* single Y adatom on the Rh(110) surface: transition-state theory on PBEsol (remark: the same calculation in r2SCAN+rVV10 missed its lab check on barriers) per-path rate constant for hopping in the direction with the second-lowest barrier at 25 °C 9.2e-10 s⁻¹, per-path rate constant for hopping in the direction with the second-lowest barrier at 100 °C 1.7e-05 s⁻¹, per-path rate constant for hopping in the direction with the second-lowest barrier at 250 °C 1.2 s⁻¹, per-path rate constant for hopping in the direction with the second-lowest barrier at 400 °C 580 s⁻¹
* α-quartz silica (P3$_2$21), complex formed by a P dopant on a Si site and a Sn dopant on a Si site, total magnetization (μB): 1 for q = 0, 0 for q = -1, metastable minimum for q = 0: r2SCAN (remark: one vibration describes it poorly; such barriers missed their lab check, and real ones can be far lower) classical thermal barrier for electron capture from the 1D configuration-coordinate model, starting charge state 0 0.20 eV, Marcus barrier height for electron trapping at the defect with charge 0 0.09 eV, Marcus barrier height for hole trapping at the defect with charge -1 0.98 eV
* interstitial-type B defect near the boundary of non-crystalline Al$_2$O$_3$ on non-crystalline InGaZn$_4$O$_7$, 1.2 Å from interface 1 in a-InGaZn$_4$O$_7$, bonded to 3 O for q = +3 and to 3 O for q = +1: TASK (remark: one site in one model; a metastable level in HSE06; includes a wider rearrangement of the stack; not converged with the cell's size; its depth differs with its charge; the same calculation in HSE06 missed its lab check) (+2/+1) charge transition level above the VBM of amorphous InGaZn$_4$O$_7$ 1.15 eV
* indium antimonide-I, Rh dopant on an In site: HSE06 shortest Rh–Sb bond length, q = 0 2.54 Å, off-center displacement of Rh (charge state 0) 0.19 Å